gas-phase reaction TaOF3 → TaOF2 + F; a collision-limit estimate on ωB97M(2)//PBE0-D3(BJ) (remark: not checked against measurements); common logarithm of an upper bound on the high-pressure-limit rate constant in s⁻¹ at 200 °C -50.8; common logarithm of an upper bound on the high-pressure-limit rate constant in s⁻¹ at 300 °C -38.8; common logarithm of an upper bound on the high-pressure-limit rate constant in s⁻¹ at 400 °C -30.4
gaseous W(NtBu)2(NMe2)⁺, singlet, cation of: bis(tert-butylimido)(dimethylamido)tungsten; ωB97X-D3(BJ); shortest W–N bond length (central atom to ligand) 1.731 Å; longest W–N distance from the central atom to a ligand 1.911 Å; smallest N–W–N valence angle 105 deg; largest N–W–N bond angle 111 deg
the aqueous cleavage of the Si-N bond of Si(NH2)3-NHSiF3 (a cluster model of silicon nitride) by F⁻, 3 further explicit waters, etchant at 1 mol/L, associative path; ωB97M-V/SMD//B3LYP-D4 (remark: this method missed its lab check; the change with temperature is unreliable; ωB97M-V's Si-N barriers are far below those from measured etch rates); effective activation Gibbs energy at 80 °C (maximum rise above the lowest preceding minimum, reactants included) 90.2 kJ/mol; log10 of the per-bond transition state theory rate in s⁻¹ at 80 °C in 1 M etchant -0.5
monoclinic hafnium dioxide, Ru_i, net spin 1 μB at charge +3 and 2 μB at charge +2; r²SCAN (remark: the spin is unsure); ΔQ in the one-dimensional configuration coordinate diagram (+3/+2) 3.88 amu^½ Å; ΔR_max between charge states +3 and +2 0.45 Å